Relaxed structures from a DFT study of a Si vacancy near the interface of Al2O3 on Si(001)

They can include metastable forms and reference structures, such as a clean host or a free molecule. Learned potentials proposed many of the starting structures, and made any amorphous part.

A periodic cell (Al108H8O186Si207), relaxed in HSE06:
509
Lattice="10.8885 10.8885 0 -10.8885 10.8885 0 0.0498 0.3116 31.9149" pbc="T T T"
O 1.374 4.19 0.125
O 1.37 15.081 0.128
O -6.919 7.072 0.173
O 3.972 7.076 0.15
Si -4.934 10.411 0.534
Si 5.96 10.405 0.524
Si -2.551 2.572 0.568
Si 0.183 5.27 0.571
Si -5.833 5.907 0.566
Si 5.054 5.91 0.552
Si -2.556 13.462 0.568
Si 0.176 16.158 0.574
Si -0.23 0.456 0.698
Si -3.208 8.749 0.705
Si 7.684 8.748 0.693
Si -0.232 11.34 0.697
Si 2.497 3.154 0.771
Si -7.912 8.229 0.777
Si 2.98 8.231 0.76
Si 2.495 14.041 0.764
Si -1.385 4.156 1.922
Si 1.328 6.937 1.851
Si -4.146 6.958 1.894
Si 6.739 6.962 1.883
Si -1.435 9.698 1.913
Si 9.448 9.701 1.908
Si -4.058 12.216 1.866
Si 6.827 12.21 1.855
Si -1.39 15.044 1.926
Si 1.316 17.822 1.859
Si 1.364 1.533 2.037
Si 4.059 4.328 2.01
Si 4.259 9.654 2.033
Si 1.369 12.414 2.029
Si 4.057 15.205 2.011
Si -6.634 9.655 2.054
Si -2.745 5.572 3.22
Si -0.015 8.301 3.215
Si -5.422 13.715 3.189
Si 5.465 13.697 3.186
Si -2.755 16.469 3.216
Si -0.035 19.189 3.216
Si -8.115 11.02 3.301
Si 2.791 11.012 3.285
Si 2.653 16.516 3.349
Si -0.061 2.846 3.383
Si 2.661 5.642 3.353
Si -5.396 8.249 3.433
Si 5.481 8.252 3.42
Si -2.723 11.017 3.384
Si 8.149 11.011 3.381
Si -0.055 13.729 3.375
Si -4.095 4.184 4.588
Si -1.376 6.941 4.606
Si 1.371 9.647 4.605
Si -9.559 9.655 4.611
Si -6.783 12.415 4.64
Si 4.105 12.399 4.644
Si -4.097 15.096 4.598
Si -1.405 17.841 4.613
Si -1.397 1.484 4.732
Si 1.334 4.234 4.689
Si -6.851 6.934 4.712
Si 4.047 6.946 4.725
Si 6.821 9.629 4.749
Si -1.373 12.371 4.739
Si 1.331 15.108 4.693
Si -4.034 9.625 4.753
Si -2.771 2.858 6.039
Si 2.714 2.857 6.016
Si -0.024 5.599 6.027
Si 5.425 5.552 6.016
Si -8.206 8.324 6.014
Si 2.695 8.316 6.05
Si -5.44 11.033 6.02
Si 0.031 10.99 6.021
Si 10.846 10.981 6.038
Si 2.718 13.725 6.023
Si -2.75 13.769 6.021
Si 5.423 16.415 5.983
Si -0.034 16.492 6.003
Si -2.662 8.266 6.075
Si 8.161 8.267 6.081
Si 5.425 11.019 6.052
Si -4.108 6.901 7.341
Si 1.343 1.462 7.351
Si -1.389 4.219 7.368
Si 4.075 4.209 7.389
Si 1.36 6.939 7.412
Si 6.762 6.921 7.423
Si -1.273 9.63 7.427
Si -6.828 9.67 7.359
Si 4.052 9.661 7.426
Si 1.375 12.344 7.406
Si -4.076 12.384 7.387
Si 6.772 12.377 7.427
Si -1.38 15.128 7.37
Si 4.075 15.081 7.377
Si 1.327 17.857 7.368
Si 9.464 9.657 7.454
Si -0.049 2.801 8.702
Si -2.76 5.567 8.713
Si -5.446 8.302 8.697
Si -8.189 11.006 8.726
Si -2.673 11.015 8.719
Si -5.449 13.744 8.731
Si -0.007 13.748 8.71
Si 2.733 16.495 8.688
Si 2.719 5.563 8.771
Si 0.086 8.3 8.841
Si 5.375 8.279 8.819
Si 2.709 10.985 8.828
Si 5.412 13.733 8.777
Si -2.73 16.467 8.752
Si -0.021 19.205 8.755
Si 8.038 10.986 8.865
Si 1.318 4.158 10.041
Si -1.418 6.959 10.037
Si -4.062 9.661 10.05
Si -6.818 12.37 10.046
Si 1.344 15.165 10.02
Si -4.092 4.207 10.099
Si -6.787 6.941 10.075
Si -9.545 9.661 10.114
Si -1.323 12.366 10.106
Si 9.486 12.352 10.131
Si -4.059 15.073 10.092
Si -1.414 17.887 10.096
Si 4.072 6.887 10.217
Si 4.045 12.382 10.151
Si 1.467 9.601 10.314
Si 6.581 9.659 10.316
Si -0.182 5.455 11.293
Si 2.689 2.802 11.397
Si -8.152 8.297 11.429
Si -2.716 8.324 11.448
Si -5.4 11.065 11.377
Si 2.683 13.814 11.38
Si 0.004 16.531 11.374
Si -5.38 5.623 11.454
Si 8.113 8.315 11.522
Si 0.036 11.03 11.519
Si 10.861 10.998 11.503
Si -2.713 13.713 11.455
Si 8.057 13.66 11.477
Si -5.351 16.43 11.493
Si 2.728 8.085 11.776
Si 5.098 11.037 11.793
Si -1.481 4.198 12.737
Si 1.108 6.712 12.697
Si -6.729 9.684 12.682
Si -6.774 15.016 12.688
Si -1.284 15.107 12.684
Si 4.148 15.08 12.702
Si 1.359 1.482 12.827
Si -1.397 9.691 12.846
Si -4.088 12.375 12.847
Si 1.469 12.407 12.802
Si 1.365 17.827 12.784
Si -4.011 6.971 12.868
Si 9.476 9.66 12.89
Si 6.72 12.33 12.921
Si -3.915 17.706 12.915
Si 3.205 11.015 13.722
Si 2.709 5.485 13.901
Si 2.825 16.433 14.007
Si -0.09 2.91 14.057
Si 3.558 7.669 14.137
Si -0.022 8.261 14.1
Si -5.372 8.44 14.115
Si -8.049 10.983 14.078
Si 0.011 13.806 14.063
Si -2.629 5.593 14.247
Si -5.463 13.764 14.185
Si 5.459 13.823 14.216
Si -2.506 16.344 14.229
Si -0.013 19.157 14.176
Si 8.104 10.999 14.317
Si -2.752 11.052 14.275
Si 5.784 7.844 14.645
Si 1.53 9.809 15.028
Si 1.412 4.167 15.339
Si -6.736 6.982 15.268
Si -9.457 9.658 15.383
Si 1.483 15.079 15.355
Si -1.418 1.63 15.534
Si 4.151 12.339 15.491
Si -1.415 12.585 15.499
Si -4.065 15.118 15.526
Si -4.051 4.238 15.585
Si -6.803 12.366 15.563
Si -1.29 6.99 15.674
Si -4.125 9.708 15.716
Si -1.245 17.788 15.68
Si 6.823 9.622 15.82
Si 0.498 11.526 16.209
Si 2.628 8.27 16.309
Si 0.448 0.592 16.415
Si 5.909 6.225 16.375
Si 2.196 13.148 16.498
Si 2.134 2.282 16.554
Si 2.681 19.022 16.631
Si 0.549 5.847 16.672
Si -5.201 5.94 16.677
O 1.666 7.044 16.825
Si 0.559 16.675 16.765
Si -2.914 8.132 17.025
Si -2.948 13.652 17.038
H 4.628 6.021 17.098
Si -5.29 11.344 17.09
Si 5.61 11.304 17.088
Si 7.954 13.614 17.058
Si -2.776 18.974 17.11
O 1.597 17.892 17.179
O -4.043 6.952 17.303
O -3.857 17.737 17.444
O 3.648 8.628 17.504
O -3.922 12.302 17.5
O 6.975 12.26 17.517
H 0.354 10.949 17.582
H 0.151 0.304 17.848
O -7.285 8.721 17.805
H 4.893 16.305 17.803
O 2.161 2.377 18.213
O 0.523 5.156 18.161
O 2.225 13.206 18.164
O 0.462 15.916 18.213
O -2.353 8.783 18.383
O -2.595 3.341 18.485
O -2.572 14.256 18.458
O -2.195 19.616 18.455
O -5.677 11.287 18.727
O 5.179 11.269 18.709
Al 1.051 3.65 19.222
Al 3.743 8.3 19.234
O 1.567 10.031 19.218
Al 1.66 11.744 19.236
Al 1.11 14.504 19.223
O -9.375 10.042 19.301
Al -9.282 11.756 19.281
Al -3.851 11.803 19.4
Al 7.033 11.762 19.413
O 5.447 7.673 19.453
Al -7.141 8.278 19.461
O 2.479 4.664 19.618
O -5.446 7.619 19.635
O -2.093 11.519 19.588
O 8.79 11.49 19.637
O 0.373 12.924 19.621
O 2.552 15.541 19.573
O 0.338 2.069 19.675
Al 1.173 6.063 19.727
O -5.511 15.66 19.662
O 2.267 7.498 19.827
O 5.467 15.589 19.836
Al 1.2 16.925 19.754
O -2.939 5.622 19.865
Al -2.218 9.656 19.919
O -2.948 16.514 19.855
Al -4.618 17.089 19.86
Al 8.675 9.635 19.971
O 2.275 18.361 20.008
Al -3.261 3.782 20.149
Al -4.596 6.168 20.057
O -0.163 7.229 20.115
Al -3.207 14.687 20.126
O -0.157 18.077 20.114
Al 0.902 8.796 20.306
O 6.907 10.133 20.274
O -3.955 10.189 20.308
O -4.29 13.227 20.285
O 6.59 13.175 20.313
Al -6.444 11.126 20.398
Al 4.441 11.083 20.392
Al 0.881 19.667 20.364
Al 3.931 4.46 20.521
O 0.222 4.698 20.512
O -7.983 11.975 20.483
O 2.909 11.951 20.488
Al -1.048 1.609 20.636
O 4.259 9.381 20.582
Al -1.02 12.496 20.597
Al 3.946 15.311 20.574
O 0.35 15.538 20.58
Al -1.734 6.638 20.707
O -6.586 9.432 20.682
Al -1.748 17.536 20.69
O -0.673 9.659 20.759
O -0.683 20.516 20.831
Al 5.987 8.681 20.927
Al -4.849 8.753 20.955
O -2.782 8.125 21.073
O -1.785 14.028 21.136
O -2.761 19.005 21.088
O -1.815 3.133 21.165
O 6.074 6.696 21.645
O 4.159 13.918 21.627
O -6.725 13.961 21.592
O -4.739 6.601 21.805
O -5.638 11.649 21.893
O 5.229 11.606 21.902
O -0.253 0.937 22.043
O 3.42 5.524 21.957
O -0.244 11.829 22.019
Al -8.059 12.837 22.029
Al -5.015 13.413 22.032
O -3.935 14.976 22.008
O 3.444 16.377 22.004
Al -0.437 4.433 22.115
O 1.404 9.197 22.075
Al 2.847 12.779 22.053
Al 5.869 13.378 22.058
O 6.946 14.937 22.056
Al -0.417 15.339 22.135
O 1.41 20.091 22.124
O -1.785 5.698 22.237
O -1.774 16.584 22.213
O 1.539 3.153 22.339
O 1.57 13.99 22.397
Al -0.214 10.039 22.484
Al -0.201 20.929 22.526
Al 4.674 6.5 22.671
O 6.202 9.144 22.7
O -4.656 9.155 22.72
Al -6.199 6.461 22.758
Al 2.197 4.674 22.938
Al -2.67 8.456 22.877
Al 8.237 8.451 22.873
Al 6.664 10.92 22.898
Al -4.201 10.953 22.885
O -3.505 12.583 22.875
O 7.37 12.55 22.902
Al -2.532 14.022 22.934
Al -2.549 3.114 22.964
O 0.736 5.621 23.007
Al 2.207 15.529 22.975
Al -3.638 5.576 23.093
Al -3.632 16.472 23.06
O 0.754 16.497 23.052
O 3.986 7.971 23.238
O -0.878 8.317 23.154
O -2.526 10.23 23.242
O -0.867 19.2 23.201
O -6.873 7.96 23.261
O 8.346 10.213 23.253
O -8.7 11.82 23.305
O 2.198 11.753 23.312
O -0.798 3.174 23.428
Al -8.428 8.757 23.413
Al 2.43 8.764 23.394
O -0.792 14.066 23.417
Al 0.452 1.823 23.497
Al 0.46 12.704 23.483
Al 0.019 6.989 23.917
O -5.573 13.649 23.941
O -5.377 16.471 23.892
Al 0.049 17.882 23.949
O -3.233 18.043 23.922
O -3.214 7.159 23.951
O 5.302 13.614 23.97
O 5.513 16.453 23.996
O -0.118 10.818 24.219
O -0.125 21.713 24.245
O -2.911 4.346 24.302
Al -5.882 9.196 24.262
Al 4.986 9.169 24.257
O -2.907 15.25 24.274
O 3.004 4.173 24.407
O 5.725 10.819 24.483
O -5.133 10.85 24.472
O 3.009 15.045 24.451
O 1.466 7.838 24.554
O 1.499 18.726 24.585
O 3.195 9.732 24.73
O -7.659 9.784 24.682
Al -6.117 15.129 24.662
Al 4.777 15.09 24.712
Al -1.73 10.478 24.824
Al 9.147 10.471 24.829
Al -8.714 11.342 25.059
Al 2.147 11.323 25.072
Al -5.779 12.338 25.061
Al 5.089 12.304 25.089
O 1.073 2.067 25.277
O -0.601 6.14 25.336
O 1.065 12.946 25.268
O -0.6 17.031 25.352
Al -1.994 5.063 25.582
Al -3.473 7.687 25.639
Al 7.411 7.679 25.623
O -5.16 8.31 25.639
O 5.723 8.285 25.626
Al -1.994 15.949 25.574
O -2.309 9.043 25.687
O 8.574 9.03 25.685
O 3.456 12.448 25.672
O -7.411 12.478 25.65
Al 2.364 3.157 25.822
Al 2.353 14.023 25.842
Al 2.02 8.449 26.171
O -2.333 11.477 26.183
O 8.539 11.464 26.186
Al 2.015 19.322 26.212
O -3.138 6.105 26.433
O -9.407 10.227 26.44
O 1.448 10.231 26.441
O -6.362 15.248 26.445
O -3.142 16.99 26.421
O 4.526 15.229 26.488
O 1.874 4.884 26.599
O -4.991 12.907 26.551
O 5.882 12.887 26.573
O 1.869 15.767 26.625
O 3.487 7.44 26.738
O -1.003 4.225 26.807
O -1.012 15.109 26.806
O 3.489 18.324 26.756
Al 0.296 5.75 26.907
Al 0.287 16.631 26.924
Al 3.433 5.711 27.047
Al 3.434 16.59 27.064
O 0.817 7.524 27.163
Al 7.363 12.247 27.194
Al -3.522 12.251 27.182
O 0.811 18.405 27.186
Al -2.643 9.761 27.344
Al 8.241 9.758 27.341
Al -5.67 8.119 27.418
Al 5.211 8.117 27.405
O -3.621 8.289 27.657
O 7.261 8.289 27.652
Al -10.446 10.86 27.75
O -8.089 13.765 27.7
Al -6.13 13.761 27.667
O 2.785 13.754 27.712
Al 4.755 13.753 27.694
Al 0.429 10.863 27.757
O -0.938 9.73 27.94
O -0.932 20.619 27.925
Al -1.2 2.983 27.994
Al -1.209 13.872 27.999
Al -3.251 6.59 28.16
O -3.819 10.884 28.226
O 7.072 10.88 28.237
O -2.917 13.531 28.177
O 7.979 13.534 28.174
Al -3.258 17.478 28.151
O -0.248 1.525 28.325
O -5.211 6.544 28.263
O 5.674 6.545 28.252
O -0.258 12.417 28.332
O -6.175 9.421 28.392
O 4.709 9.426 28.372
O -1.437 6.897 28.533
Al -0.231 8.14 28.461
O -1.446 17.786 28.539
Al -0.243 19.032 28.474
O 0.52 5.238 28.674
O 0.508 16.121 28.687
Al 1.927 4.207 28.764
O 3.345 5.28 28.817
O -6.422 12.246 28.783
O 4.455 12.244 28.802
Al 1.919 15.093 28.772
O 3.344 16.161 28.834
Al -8.151 12.446 28.944
O -5.264 14.677 28.947
O -9.069 10.962 28.956
O 1.809 10.959 28.957
Al 2.726 12.441 28.958
O 5.629 14.672 28.966
Al -5.414 10.748 29.142
Al 5.469 10.743 29.139
O -2.908 5.228 29.286
O -2.918 16.115 29.281
Al 5.018 5.408 29.414
Al 5.021 16.294 29.425
Al -3.584 14.526 29.534
Al 7.314 14.527 29.535
Al -1.057 5.417 29.621
Al -1.071 16.304 29.629
O -0.976 3.513 29.681
O -0.99 14.402 29.688
O 1.67 2.732 29.838
O 1.657 13.618 29.849
O 0.563 8.617 29.861
O 0.556 19.522 29.866
Al 0 2.097 30.169
Al -0.014 12.985 30.175
Al -9.488 9.969 30.401
Al 1.391 9.962 30.396
O -5.204 10.891 30.872
O 5.683 10.88 30.865
O -5.402 16.462 31.046
O -10.482 11.363 31.056
O 0.393 11.354 31.052
O 5.489 16.468 31.056
O -0.607 5.992 31.189
H -2.741 8.675 31.239
H 8.154 8.669 31.23
O -3.367 14.061 31.166
O 7.53 14.061 31.165
O -0.617 16.882 31.195
O -8.328 9.596 31.57
O 2.56 9.602 31.56
H -7.565 13.693 31.604
H 3.325 13.702 31.593
O -1.126 1.997 31.908
O -1.13 12.885 31.911
